Calculated properties

LiGeSb (space group #186) by HSE06 → calculated electronic band gap 0.0 eV
rhombohedral KNbO3 (space group R3m), +4.5% shear strain between [11-20] and [1-100] by r²SCAN → mean nearest-neighbour distance 2.054 Å, minimum first-shell distance around O 1.867 Å, longest center-to-vertex distance in the O coordination polyhedron 2.213 Å
GaAg2BO4 (space group #82) by r²SCAN → mean atomic volume 11 Å3/atom
CuPdO2 (space group #166) by PET-OMat-S (machine-learned potential) (remark: without LO-TO splitting) → maximum zone-center phonon frequency (no LO-TO splitting) 578 cm^-1
stannite Cu2CdSiTe4 (space group I-42m) by HISS+SOC → mean atomic volume 28 Å3/atom
W5Ta (space group #65), under an applied pressure of 6 GPa by LDA (VWN) → density of states within about 0.2 eV of the Fermi energy 0.390 states/eV per atom
PtPdCo2Ni2 (space group Imm2) by HSE06 → density of states within about 0.4 eV of the Fermi energy 0.226 states/eV per atom, degree of spin polarisation around EF 14.46 %, Γ-point frequency of the computational cell's topmost phonon branch 416.0 cm^-1, largest atomic spin magnetic moment 2.278 μ_B
AuLuSSe (space group #166) by GGA-PBEsol → GH 13.35 GPa, aggregate Young's modulus Y (VRH) 37.75 GPa, elastic constant C11 87.18 GPa, elastic constant C12 75.97 GPa, elastic constant C13 57.00 GPa